Task: estimate the r2SCAN+D3(BJ) result for monoclinic InGa₅Te₃Se₃ (space group Cm, monoclinic).
Answer: ΔHf -0.52 eV per atom

Task: estimate the PET-MAD-S 1.6 (machine-learned potential) result for tetragonal Hf₂MoCu (space group P4/mmm, tetragonal).
Answer: ΔHf -0.15 eV per atom